Computed values

Ge9C (R3m), -0.8% uniaxial strain along [0001] by r²SCAN => atomic volume 21 A^3/atom
B₄PAsSb₂ (Amm2), (010) in-plane biaxial strain of -0.75% by GGA-PBEsol => atomic volume 15 A^3/atom
HfPdTe₄ (P3̄m1) by r²SCAN => atomic volume 30 A^3/atom
Sn2SSeTe2 (P3m1), +1% biaxial strain in the (0001) plane by r2SCAN+rVV10 => atomic volume 28 A^3/atom
Y₃TaS₇ (Cmcm) by MACE-MPA-0 (machine-learned potential) => atomic volume 23 A^3/atom
ScPtAs (F-43m) by PET-OMAD-S (machine-learned potential) => atomic volume 19 A^3/atom
ordered Zn₀.₂₅Cd₀.₇₅Se (Amm2) by GGA-PBEsol => atomic volume 28 A^3/atom
TiZrS₂Se₂ (P3̄m1), pressurized to 6 GPa by HSE06+D3(BJ) => atomic volume 19 A^3/atom